Calculated properties

1. WCu<sub>2</sub>In [P4/mmm, No. 123]: PBEsol calculated VBM–CBM gap 0.00 eV
2. delta-AuSn, -2.4% isotropic strain within the (0001) plane: vdW-DF minimum optical phonon frequency ω<sub>min</sub> at the Γ point (imaginary modes negative) 53.83 cm-1
3. RbLaF<sub>4</sub> [P4/mmm, No. 123]: HSE06 CBM effective mass 0.63 m_0
4. Pb<sub>4</sub>CdS<sub>5</sub> [R-3m, No. 166]: PET-MAD-S 1.6 (machine-learned potential) modulus of rigidity (Hill average) 22.83 GPa, polycrystalline Young's modulus (Hill) 60.75 GPa, C<sub>11</sub> 83.37 GPa, C<sub>12</sub> 47.34 GPa, C<sub>13</sub> 47.37 GPa, C<sub>33</sub> 87.56 GPa
5. Ag<sub>2</sub>AsPN<sub>4</sub> [I-4, No. 82]: optB88-vdW bulk modulus B<sub>0</sub> 144 GPa
6. YScSe<sub>2</sub> [Cm, No. 8]: r2SCAN lattice parameter along the a axis 6.717 Å, b 3.877 Å, lattice constant c 7.205 Å, calculated density 5.434 g cm⁻³, average nearest-neighbor distance 2.750 Å, average nearest-neighbor distance around Se (CN = 6) 2.822 Å
7. Ba<sub>2</sub>Sr<sub>2</sub>P<sub>2</sub>O [I4/mmm, No. 139]: PBEsol C<sub>13</sub> 24.40 GPa, C<sub>33</sub> 95.27 GPa, C<sub>44</sub> 21.59 GPa, ν<sub>VRH</sub> 0.250, longitudinal sound velocity v<sub>l</sub> (polycrystalline) 4.501 km/s, shear sound speed (polycrystalline) 2.598 km/s
8. MgHfF<sub>6</sub> [Fm-3m, No. 225]: PBEsol bulk modulus B<sub>0</sub> 78 GPa
9. Mg<sub>2</sub>HgZnTe<sub>2</sub>Se<sub>2</sub> [Pmm2, No. 25]: PBEsol CBM effective mass 0.10 m_0
10. ZrHf<sub>2</sub>S<sub>2</sub>Se<sub>4</sub> [P-3m1, No. 164]: HISS calculated minimum vertical band gap 2.249 eV
11. Mg4TaNbN6 [C2]: HSE06 calculated minimum vertical band gap 3.250 eV
12. Fr<sub>3</sub>LuF<sub>6</sub> [I4/m, No. 87]: r2SCAN atomic volume 24.3 Å³/atom
13. LiYPdPb [F-43m]: WC (remark: doubtful: the gap is so narrow that the bands may be inverted) hole effective mass (harmonic mean over directions) 0.223 m_0
14. Mg<sub>6</sub>TeS<sub>5</sub> [Pm, No. 6]: r2SCAN+D3(BJ) hole effective mass (harmonic mean over directions) 0.604 m_0
15. Sc<sub>2</sub>CoPd [P4/mmm, No. 123]: optB88-vdW electronic DOS in a window of about ±0.2 eV centered on the Fermi energy 0.564 states/eV per atom, average v<sub>F</sub> 5.037 10⁵ m/s, spin polarisation near the Fermi level 7.56 %, maximum site-projected spin moment 0.698 μ_B
16. Au<sub>2</sub>In<sub>2</sub>S<sub>3</sub>Se [C2, No. 5]: r2SCAN atomic volume 25.5 Å³/atom
17. SrCaPtCu [F-43m]: HSE06 minimum optical phonon frequency ω<sub>min</sub> at the Γ point (imaginary modes negative) 54.65 cm-1
18. SrCaSe<sub>6</sub> [P-4, No. 81]: PBEsol formation energy from the elements -0.96 eV atom⁻¹
19. KAlSbH [R3m]: WC minimum optical phonon frequency ω<sub>min</sub> at the Γ point (imaginary modes negative) 85.24 cm-1
20. RbScTe<sub>2</sub> [R-3m, No. 166], +0.5% [1-100] uniaxial strain: PBEsol (remark: doubtful) static relative permittivity 16.1
21. RbCdClBr<sub>2</sub> [P2<sub>1</sub>/m, No. 11], -1.5% isotropic strain within the (001) plane: HSE06 calculated VBM–CBM gap 4.24 eV
22. OsGaIn [I4mm, No. 107]: PBEsol atomic volume 16.1 Å³/atom
23. PbCdSe<sub>2</sub> [Pmc2<sub>1</sub>, No. 26]: HSE06 atomic volume 33.5 Å³/atom
24. In<sub>4</sub>TeN<sub>3</sub> [Pm-3m, No. 221]: r2SCAN electronic DOS in a window of about ±0.4 eV centered on the Fermi energy 0.128 states/eV per atom
25. V<sub>5</sub>Ir [Cmmm, No. 65]: PBEsol minimum optical phonon frequency ω<sub>min</sub> at the Γ point (imaginary modes negative) 177.6 cm-1
26. CaLa<sub>2</sub>Ga [P4mm, No. 99]: PET-MAD-S 1.6 (machine-learned potential) atomic volume 31.9 Å³/atom
27. MgCdZn<sub>2</sub>Te<sub>4</sub> [I-42m, No. 121]: r2SCAN+rVV10 (remark: doubtful: it includes the strain energy of another functional's geometry) formation energy from the elements -0.63 eV atom⁻¹
28. HfZrS<sub>4</sub> [P2/m, No. 10], -2% [010] uniaxial strain: rVV10 strain-induced change in total energy 3.799 meV per atom, uniaxial stress (+ tensile, − compressive) -2.670 GPa
29. Hg<sub>3</sub>ZnSe<sub>2</sub>Te<sub>2</sub> [R3m, No. 160]: HSE12 atomic volume 30.6 Å³/atom
30. HfRuRhGa [F-43m], +1.5% biaxial strain in the (001) plane: PBEsol atomic volume 15.2 Å³/atom
31. LaSc<sub>2</sub>NO<sub>2</sub> [P-3m1, No. 164]: HSE06 electronic DOS in a window of about ±0.2 eV centered on the Fermi energy 0.128 states/eV per atom
32. RaS<sub>2</sub> [C2/c, No. 15], -0.8% isotropic strain within the (001) plane: r2SCAN (remark: without LO-TO splitting) highest optical phonon frequency at Γ 474 cm-1